We ran r2SCAN+rVV10 on HfTiTe4 (P2/m) (at p = 1.5 GPa) and found that its atomic volume is 27.7 A^3/atom. When Mo2Ru2CoIrSi6 (Fmm2) is calculated with BEEF-vdW, the atomic volume is 15.4 A^3/atom. We ran DFT-r2SCAN on TaCoGe (P4/nmm) and found that its theoretical VBM–CBM gap is 0.00 eV. We ran DFT (LDA) on CdMg4SSe4 (I-4m2) and found that its theoretical minimum direct band gap is 1.810 eV. We ran DFT (LDA) on Ti2NiB2 (P4/mbm) and found that its theoretical VBM–CBM gap is 0.00 eV. We ran PET-MAD-S 1.6 (machine-learned potential) on CsCaLaI6 (P312) and found that its atomic volume is 54.3 A^3/atom. We ran MACE-MPA-0 (machine-learned potential) on Mg4SSeTe2 (R3m) (remark: without LO-TO splitting) and found that its ω_max(Γ) is 342 cm⁻¹. When ZrTa3Si4Te4 (I4mm) (+2.4% biaxial strain in the (001) plane) is calculated with rVV10, the frequency of the lowest Γ-point optical mode (negative values denote imaginary frequencies) is 65.36 cm⁻¹.